First-principles data

K5LiSbAs in #160 was studied in optB86b-vdW, where its enthalpy of mixing ΔH_mix from the R-3m end members K5LiSb2 and K5LiAs2 equals 3.002 meV/atom.